## H-covered Ge(110), neutral In atom on Ge's site, 1.36 nm² cell
RPBE//r2SCAN+rVV10 results
remark: r2SCAN+rVV10 missed its lab check
E_seg(6→surface), negative = favourable: 0.01 eV
E_seg (layer 6 → layer 2), negative if favorable: -0.05 eV
E(layer 3) − E(layer 6): 0.01 eV
segregation energy to the 4th atomic layer from the 6th (negative = energetically favored): -0.01 eV
E_seg, sixth layer → top layer, with the top-site H released as ½ H2 gas (negative = favourable): -0.25 eV

## clean (10-10) face of InN, neutral P atom on N's site, 1.61 nm² cell
rev-vdW-DF2//r2SCAN+rVV10 results
remark: r2SCAN+rVV10 missed its lab check
E_seg(6→surface), negative = favourable: -1.55 eV
E_seg (layer 6 → layer 2), negative if favorable: -0.27 eV
E(layer 3) − E(layer 6): -0.24 eV
segregation energy to the 4th atomic layer from the 6th (negative = energetically favored): -0.03 eV

## clean (110) face of InP, neutral B atom on In's site, 1.47 nm² cell
HSE06-D3(BJ)//r2SCAN+rVV10 results
remark: r2SCAN+rVV10 missed its lab check
E_seg(6→surface), negative = favourable: -0.51 eV
E_seg (layer 6 → layer 2), negative if favorable: -0.36 eV
E(layer 3) − E(layer 6): -0.10 eV
segregation energy to the 4th atomic layer from the 6th (negative = energetically favored): -0.06 eV